Calculated properties

Crystal, Theory, Remark, Result
Ta on Mo's site beside a vacancy of S in free-standing monolayer 2H-MoS2, r2SCAN+rVV10, "a lower bound, as the guest's own compounds aren't counted; not checked against measurements", "formation energy when neutral (Mo-rich, with Ta from bcc Ta) 1.09 eV; formation energy when neutral (S-rich, with Ta from bcc Ta) -0.29 eV"
substitutional O at the Cl site in a freestanding β-ZrNCl monolayer, rev-vdW-DF2, a carrier spreads over the cell; not checked against measurements, formation energy when neutral (from O2 gas and Cl2 gas) 0.64 eV
C_Se in free-standing monolayer 2H-WSe2, rev-vdW-DF2, not checked against measurements, formation energy when neutral (from graphite and solid Se) 2.91 eV
As on S's site in free-standing monolayer GaS, r2SCAN+rVV10, "a lower bound, as the guest's own compounds aren't counted; not checked against measurements", "formation energy when neutral (Ga-rich, with As from solid As) 0.72 eV; formation energy when neutral (S-rich, with As from solid As) 2.19 eV"
vacancy of Pd in free-standing monolayer PdS2 (pentagonal), r2SCAN+rVV10, not checked against measurements, formation energy when neutral (from fcc Pd) 2.59 eV; formation energy when neutral (S-rich) 1.94 eV; formation energy when neutral (Pd-rich) 2.59 eV
NH2_S defect in free-standing single-layer 2H-WS2, HSE06, "a lower bound, as the guest's own compounds aren't counted; not checked against measurements", "formation energy when neutral (W-rich, with N from N2 gas and H from H2 gas) 0.39 eV; formation energy when neutral (S-rich, with N from N2 gas and H from H2 gas) 1.76 eV"
Re substituting for Zr in free-standing monolayer 1T-ZrS2, r2SCAN+rVV10, not checked against measurements, formation energy when neutral (from hcp Re and hcp Zr) 4.96 eV
Si_N in free-standing monolayer h-BN, HSE06, depends on the cell's size; not checked against measurements, formation energy when neutral (from diamond-structure Si and N2 gas) 7.73 eV
Ti substituting for Se in free-standing monolayer 1T-PtSe2, rev-vdW-DF2, "depends on the cell's size; the same atoms are lower as another defect; a lower bound, as the guest's own compounds aren't counted; not checked against measurements", "formation energy when neutral (Pt-rich, with Ti from hcp Ti) 0.26 eV; formation energy when neutral (Se-rich, with Ti from hcp Ti) 0.70 eV"
Al substituting for Sn in free-standing monolayer 1T-SnSe2, HSE06, not checked against measurements, formation energy when neutral (from fcc Al and α-Sn) -0.12 eV
a vacancy of S in free-standing monolayer WSSe (Janus 2H), rev-vdW-DF2, not checked against measurements, formation energy when neutral (from α-S) 3.18 eV
Bi substituting for Se in free-standing monolayer InSe, HSE06, "a lower bound, as the guest's own compounds aren't counted; not checked against measurements", "formation energy when neutral (In-rich, with Bi from solid Bi) 1.15 eV; formation energy when neutral (Se-rich, with Bi from solid Bi) 2.44 eV"
Ag substituting for Sn in free-standing monolayer 1T-SnS2, HSE06, not checked against measurements, formation energy when neutral (from fcc Ag and α-Sn) 3.30 eV
interstitial lithium within the layer of free-standing single-layer 2H-MoTe2, HSE06, the same atoms are lower as another defect; not checked against measurements, formation energy when neutral (from bcc Li) 0.99 eV
O replacing one S atom in isolated 1L puckered GeS, rev-vdW-DF2, not checked against measurements, formation energy when neutral (from O2 gas and α-S) -1.51 eV
(Mn_MoV_Se) pair in suspended monolayer 2H-MoSe2, r2SCAN+rVV10, not checked against measurements, "formation energy when neutral (from α-Mn, bcc Mo and solid Se) 3.55 eV"
Se substituting for S in free-standing monolayer 1T-PtS2, HSE06, "a hybrid suits the metal reservoir poorly; a lower bound, as the guest's own compounds aren't counted; not checked against measurements", "formation energy when neutral (Pt-rich, with Se from solid Se) -0.73 eV; formation energy when neutral (S-rich, with Se from solid Se) -0.01 eV"
F on Se's site in free-standing monolayer 1T-ZrSe2, HSE06, "depends on the cell's size; a lower bound, as the guest's own compounds aren't counted; not checked against measurements", "formation energy when neutral (Zr-rich, with F from F2 gas) -4.53 eV; formation energy when neutral (Se-rich, with F from F2 gas) -2.18 eV"
S substituting for Se in free-standing monolayer 1T-HfSe2, r2SCAN+rVV10, "a lower bound, as the guest's own compounds aren't counted; not checked against measurements", "formation energy when neutral (Hf-rich, with S from α-S) -2.61 eV; formation energy when neutral (Se-rich, with S from α-S) -0.41 eV"
Si on P's site in free-standing monolayer phosphorene, HSE06, not checked against measurements, formation energy when neutral (from diamond-structure Si and black P) 0.96 eV; formation energy when neutral (with P from the monolayer itself and the rest from the elements) 0.96 eV
Ag_Pd in free-standing monolayer penta-PdSe2, HSE06, a hybrid suits the metal reservoir poorly; not checked against measurements, formation energy when neutral (from fcc Ag and fcc Pd) 1.60 eV